{"formula": "AcGa", "sg": "No. 63", "xc": "DFT-r2SCAN", "electronic density of states N(EF) with SO coupling [per eV per atom]": 0.55}
{"formula": "LaGdO2Cl2", "sg": "No. 99", "xc": "DFT-HSE06", "computed direct band gap [eV]": 5.81}
{"formula": "Sr3LaBi4Cu2O12", "sg": "No. 1", "xc": "r²SCAN+U+rVV10", "Sr 4d PDOS at EF (states/eV/Sr atom)": 0.011, "La 5d PDOS at EF (states/eV/La atom)": 0.026, "La 4f PDOS at EF (states/eV/La atom)": 0.005, "Bi 6s PDOS at EF (states/eV/Bi atom)": 0.015, "Bi 6p PDOS at EF (states/eV/Bi atom)": 0.33, "Cu 3d PDOS at EF (states/eV/Cu atom)": 0.007}
{"formula": "Zr4Co3Ir", "sg": "No. 47", "case": "193Ir Mössbauer spectrum", "xc": "DFT-r2SCAN", "δ(Ir) relative to metallic Ir [mm/s]": 1.97}
{"formula": "CaMg4Pd2", "sg": "No. 136", "xc": "DFT-r2SCAN", "interband ε2 at 3 eV": 5.5, "interband ε2 at 5 eV": 2.9}
{"formula": "Sc2Zn16Al", "sg": "No. 160", "xc": "DFT-r2SCAN", "main component Vzz of the EFG tensor at Al [×10²¹ V/m²]": -2.01, "EFG asymmetry parameter η at the Al site": 0.00, "unsigned quadrupole coupling constant (QCC) of Al [MHz]": 7.12, "highest-frequency Al NQR line [MHz]": 2.14}
{"formula": "KVBrCl4", "sg": "No. 12", "xc": "r²SCAN+U+rVV10", "V magnetic moment [Bohr magnetons]": 0.93}
{"formula": "GaSI", "sg": "No. 29", "xc": "r²SCAN+rVV10", "volume [Å³ per atom]": 30.3}
{"formula": "C6H5O7PSSn2", "sg": "No. 2", "xc": "r²SCAN+rVV10", "hole effective mass mh* at 10° to the [1−1−1] axis [m0]": 2.7, "hole effective mass mh* at 22° to the [11−1] axis [m0]": 3.9, "hole effective mass mh* at 17° to the [101] axis [m0]": 8.0}
{"formula": "Pd3In", "sg": "No. 59", "xc": "DFT-r2SCAN", "volume [Å³ per atom]": 16.0}
{"formula": "Sr2Pd2Ga", "sg": "Immm", "xc": "DFT-r2SCAN", "11 component of the elastic stiffness tensor in Voigt notation [GPa]": 108, "12 component of the elastic stiffness tensor in Voigt notation [GPa]": 46.2, "13 component of the elastic stiffness tensor in Voigt notation [GPa]": 37.8, "22 component of the elastic stiffness tensor in Voigt notation [GPa]": 83.3, "23 component of the elastic stiffness tensor in Voigt notation [GPa]": 25.5, "33 component of the elastic stiffness tensor in Voigt notation [GPa]": 79.2}
{"formula": "C7H13NO8", "sg": "No. 4", "xc": "DFT-HSE06", "computed direct band gap [eV]": 6.32, "computed band gap with SOC [eV]": 6.15}